Simulation summary

According to RPBE, C_i at the asymmetric 70° GB (10 $\bar{6}$ $\bar{4}$ 1)/(8 $\bar{6}$ $\bar{2}$ $\bar{9}$), hcp Ru (site ranked 19 of 94 by stability with a machine-learned interatomic potential (1 = most stable), 0.99 solute atoms/nm²) (remark: not checked against measurements) has a solute energy relative to that at its most favourable site in bulk Ru (negative values indicate a segregation tendency) of -1.08 eV.